DFT results

Compound	Symmetry	System	Theory	Intragranular κ_lat along the a axis (grain size 100 nm) [W/mK]	Grain-interior phonon thermal conductivity parallel to b at 100 nm grain size [W/mK]	Intragrain lattice thermal conductivity along c for a grain size of 100 nm [W/mK]
Sr2YAlS5	Cmc21	600 K	r2SCAN meta-GGA	1.9	0.60	0.74
paracostibite cobalt antimony sulfide	-	300 K	r2SCAN meta-GGA	7.8	8.8	5.7
Ba2HI2F	P-4m2	600 K	r2SCAN+rVV10	1.1	1.1	0.63
In2Ti2O7	C2/m	at 300 K	r2SCAN meta-GGA	4.5	3.7	3.9
Sc2Se2S	C2/m	300 K	r2SCAN meta-GGA	3.0	3.1	2.5
ordered Cd0.5Zn0.5S	I-42d	300 K	r2SCAN meta-GGA	4.4	4.4	3.9
Ba3In2MoO9	Immm	300 K	r2SCAN meta-GGA	2.2	2.3	1.9
Zr3O3N2	Cm	at 600 K	r2SCAN meta-GGA	3.6	5.0	4.9
SrMn(BO3)2	R-3	300 K	r2SCAN+U	7.3	7.3	3.3
Be(OH)2	P212121	at 300 K	r2SCAN meta-GGA	8.6	9.4	7.2
BaP	P-62m	at 300 K	r2SCAN+rVV10	1.6	1.6	1.8
β-cadmium uranate	-	600 K	r2SCAN meta-GGA	3.7	2.4	5.0
sternbergite (AgFe2S3)	Cmce	at 300 K	r2SCAN meta-GGA	1.2	1.0	0.41
HoWB4	Pbam	600 K	r2SCAN meta-GGA	8.7	7.2	8.2
In2Se3 (indium(III) selenide)	C2/m	300 K	r2SCAN+rVV10	0.82	0.64	0.74
MgFeSn2O6	P1	600 K	r2SCAN+U	3.4	3.3	2.9
CsW3Cl9	P-3	at 300 K	r2SCAN+U+rVV10	0.56	0.56	0.48
Sr2LuNbO6	P21/c	at 600 K	r2SCAN meta-GGA	1.6	1.5	1.6
NaZnHP2O7	P-1	300 K	r2SCAN meta-GGA	1.4	1.7	1.3
PbB2O3F2	P31m	at 600 K	r2SCAN meta-GGA	4.6	4.6	1.2
Sr2YGaS5	Cmc21	300 K	r2SCAN meta-GGA	3.4	0.85	1.2
Ba3NiSn2O9	P-3m1	300 K	r2SCAN+U	2.9	2.9	2.5
Ca3AsP	P21/c	at 600 K	r2SCAN+rVV10	1.2	1.0	1.3
Li2ZnGeO4 (lithium zinc germanate)	Pc	300 K	r2SCAN meta-GGA	8.0	6.2	6.8